When neutral antisite Zn on the Bi sublattice (4-fold site) in ordered CaMg$_{0.5}$Zn$_{0.5}$Bi$_2$ (I-4m2) (supercell size: 32 atoms) is calculated with DFT-r2SCAN, the mean outward displacement of first-shell atoms from the defect site is -0.213 Å and the maximum atomic displacement in the host lattice is 0.348 Å.